| formula | case | functional | remark | log10(r_net / s⁻¹) per site at 150 °C, competing reactions neglected | log10(r_net / s⁻¹) per site at 250 °C, competing reactions neglected | log10(r_net / s⁻¹) per site at 350 °C, competing reactions neglected | log10(r_net / s⁻¹) per site at 450 °C, competing reactions neglected |
|---|---|---|---|---|---|---|---|
| bare (100) face of TiN | reaction PhSH → SH* + C6H5* (PhSH = benzenethiol), lateral cell area 1.16 nm², under 10 Pa of gas | transition-state theory on optB88-vdW//r²SCAN+rVV10 | r2SCAN+rVV10 missed its lab check on sticking probabilities; the product can fall back, so it assumes a further step that takes 1 s; with estimated vibrations | 2.0 | -0.9 | -2.9 | -4.4 |